DFT results

Crystal & Space group & Case & Functional & Remark & E$_{vac}$ − E$_{CBM}$ [eV] & measured \\
\hline
corundum-type Ga$_2$O$_3$(0001) surface & - & d$_{slab}$ = 9.0 Å & rev-vdW-DF2 & - & 4.1 & Ga2O3 (β): electron affinity 4 eV (bulk) \\
CdHgTe$_3$Zn(010) surface & Imm2 & d$_{slab}$ = 6.9 Å & HSE06@PBE & - & 3.7 & - \\
In2PBr & Pmn21 & sheet, 2 layers & PBEsol+D3 & - & 5.1 & - \\
AlBN2 & Pmc21 & (010) surface, 20.1 Å film & HSE06 & - & 2.9 & - \\
PAsO4 & - & F substituting for O (site 1 of 3) in a sheet, 1 in 16 & revPBE+D3(BJ) & doubtful & 4.2 & - \\
LiSbSe2 & P21/m & (010) surface, 8.6 Å film & PBE & - & 4.5 & - \\
AgGaSSe(010) surface & Cc & d$_{slab}$ = 8.2 Å & r²SCAN+rVV10 & - & 4.1 & - \\
ordered In$_{0.5}$Al$_{0.5}$As$_{0.5}$Sb$_{0.5}$(11$\bar{2}$0) surface & P3m1 & d$_{slab}$ = 6.5 Å & PBEsol & - & 4.4 & - \\
Se$_2$W & - & nanosheet & HSE03 & - & 3.4 & - \\
MoS$_2$ & - & nanosheet & r²SCAN & - & 4.4 & - \\
wolframite-type O$_4$ScTa(001) surface & P2/c & d$_{slab}$ = 10.3 Å & PBE & - & 3.4 & - \\
Janus SSeSn & P3m1 & nanosheet, 2-layer slab & LDA & doubtful & 5.3 & - \\
CdHfO3 & R3c & (11-20) surface, 5.5 Å film & r²SCANh & - & 3.3 & - \\
ordered InP$_{0.5}$Sb$_{0.5}$(11$\bar{2}$0) surface & P3m1 & d$_{slab}$ = 4.4 Å & PBEsol & - & 3.7 & - \\
F$_3$Lu(11$\bar{2}$0) surface & P$\bar{3}$m1 & d$_{slab}$ = 3.9 Å & WC & - & 1.9 & - \\
ordered PbS$_{0.5}$Se$_{0.5}$(11$\bar{2}$0) surface & R$\bar{3}$m & d$_{slab}$ = 4.2 Å & LDA & - & 3.5 & - \\
rocksalt ClK(110) surface & Fm$\bar{3}$m & d$_{slab}$ = 6.6 Å & PBEsol & - & 1.5 & ClK (Fm-3m): electron affinity 0.4 eV \\
GeSe$_6$Sn$_2$ & C2/m & nanosheet, 1L & r²SCAN+D3(BJ) & - & 5.5 & - \\
Al$_2$GeO$_7$Si(010) surface & Cm & d$_{slab}$ = 11.8 Å & PBE & - & 4.2 & - \\
wurtzite Si$_{0.5}$Ge$_{0.5}$(11$\bar{2}$0) surface & - & H-passivated thin film, t = 9.9 Å & PBE & - & 3.3 & - \\
BiSbSe$_3$ & Cm & nanosheet, 2-layer slab & PBE+D3 & doubtful & 5.0 & - \\
P$_2$SiZn(11$\bar{2}$0) surface & P3m1 & d$_{slab}$ = 7.6 Å & PBE & - & 4.6 & - \\
ordered W$_{0.5}$Mo$_{0.5}$S$_{1.25}$Se$_{0.75}$ & Cm & nanosheet, 1L & HSE06@PBE & doubtful & 3.3 & - \\
CuPt-ordered In$_{0.5}$Ga$_{0.5}$Sb(11$\bar{2}$0) surface & - & d$_{slab}$ = 8.9 Å & PBE+D4 & - & 3.8 & - \\
ScCl3 & - & sheet & PBEsol & - & 4.3 & - \\
B1 AgCl(001) surface & - & d$_{slab}$ = 13.6 Å & r²SCAN & - & 4.0 & AgCl (Fm-3m): electron affinity 3 eV \\
KBiS2 & R-3m & (11-20) surface, 8.3 Å film & PBEsol & - & 2.4 & - \\
Bi$_2$Sb$_4$Te$_9$ & - & nanosheet & HSE06@PBE & - & 4.2 & - \\
InS$_2$SbTe & - & nanosheet & PBEsol & doubtful & 5.1 & - \\
AlAsGa$_2$Sb$_2$(11$\bar{2}$0) surface & P3m1 & d$_{slab}$ = 4.2 Å & HSE06 & - & 3.4 & - \\
Hf$_3$S$_4$Se$_2$ & - & Zr$_\text{Hf}$ (next to 5 S and 1 Se) in a sheet, substituted fraction x = 1/9 & PW91 & - & 5.2 & - \\
ordered In$_{0.4}$Ga$_{0.4}$Al$_{0.2}$P(11$\bar{2}$0) surface & R3m & d$_{slab}$ = 7.9 Å & LDA & - & 4.4 & - \\